Computed values

We ran ωB97M-V/C-PCM//B3LYP-D4 on Sn–O bond rupture of the Sn(OH)3–OIn(OH)2(H2O) cluster by water-solvated HF2⁻ (model for oxides of In, Ga, Zn or Sn, as in IGZO or ITO) (plus 3 explicit H2O, etchant conc. 1 M, route beginning with attachment of the incoming group to the metal) (remark: this method missed its lab check; includes the metal's uptake of water; the metal may hold too few waters; forms with a further bridge, which can be much lower, were left out) and found that its free energy of the product complex with respect to the isolated reactants at 25 °C is -140.1 kJ mol⁻¹. We ran r²SCAN-D4/SMD//B3LYP-D4 on the aqueous cleavage of the Si-O bond of Si(OH)3-OSO2OH (a cluster model of SiO2 in sulfuric acid) by H3PO4 with H3O⁺ (3 further explicit waters, etchant at 1 mol/L, its parts already together, associative path) (remark: this method missed its lab check) and found that its free energy of the product complex with respect to the isolated reactants at 25 °C is -16.3 kJ mol⁻¹. We ran ωB97M-V/SMD//B3LYP-D4 on Si-N cleavage by F⁻(aq) + NH4⁺(aq) in Si(NHSiH3)(NH2)2-NHSiH3 (SiN cluster model) (3 extra explicit H2O, [preassociated etchant] = 1 M, associative mechanism) (remark: this method missed its lab check) and found that its free energy of the product complex with respect to the isolated reactants at 25 °C is -41.2 kJ mol⁻¹. We ran ωB97M-V/SMD//B3LYP-D4 on the aqueous cleavage of the Si-Si bond of Si(SiH3)2(OH)-SiH3 (a cluster model of silicon) by OH⁻ (no further explicit waters, etchant at 1 mol/L, associative path) (remark: this method missed its lab check; with so few waters the separated reactants lie too high, so the etchant seems too reactive) and found that its free energy of the product complex with respect to the isolated reactants at 25 °C is -127.4 kJ mol⁻¹.